Task: estimate the PBE0-D3(BJ)//ωB97X-D3(BJ) result for OH⁻ formation from gaseous SnCl2(OH)2 by electron-induced ion-pair dissociation, leaving SnCl2(OH)⁺ (remark: not checked against measurements).
Answer: thermochemical threshold energy at 0 K 10.42 eV

Task: estimate the r²SCAN-D4//ωB97X-D3(BJ) result for the gas-phase dissociative electron attachment e⁻ + tBu-dad → (CH3)2CNCHCHNC(CH3)3⁻ + CH3 (parent molecule: 1,4-di-tert-butyl-1,4-diazabutadiene) (remark: not checked against measurements).
Answer: thermochemical threshold energy at 0 K 1.19 eV

Q: What does CCSD(T)//ωB97X-D3(BJ) give for the electron-induced loss of a singly charged iodine cation from gas-phase AlHI2 leaving neutral AlHI and 2 free electrons (remark: not checked against measurements)?
A: The thermochemical threshold energy at 0 K is 13.70 eV.

Task: estimate the PBE0-D3(BJ)//ωB97X-D3(BJ) result for the gas-phase ion-pair dissociation e⁻ + CrO2Cl(NH2) → CrOCl(NH2)⁺ + O⁻ + e⁻ (remark: not checked against measurements; the double hybrid and the other functionals disagree).
Answer: thermochemical threshold energy at 0 K 11.84 eV

Task: estimate the CCSD(T)//ωB97X-D3(BJ) result for the gas-phase ion-pair dissociation e⁻ + TaCl5 → TaCl4⁺ + Cl⁻ + e⁻ (remark: not checked against measurements).
Answer: thermochemical threshold energy at 0 K 7.21 eV

Task: estimate the CCSD(T)//ωB97X-D3(BJ) result for the gas-phase dissociative ionization e⁻ + AcOH → CH3CO + OH⁺ + 2 e⁻ (parent molecule: acetic acid).
Answer: thermochemical threshold energy at 0 K 17.55 eV

Q: What does CCSD(T)//ωB97X-D3(BJ) give for the gas-phase dissociative ionization e⁻ + GeCl2(C2H4) → GeCl(C2H4) + Cl⁺ + 2 e⁻ (remark: not checked against measurements)?
A: The thermochemical threshold energy at 0 K is 16.55 eV.

Task: estimate the ωB97M-V//ωB97X-D3(BJ) result for dissociative electron ionisation of isolated Ni(PF3)2 (products: Ni(PF3), PF3⁺, 2 e⁻) (remark: not checked against measurements).
Answer: thermochemical threshold energy at 0 K 12.93 eV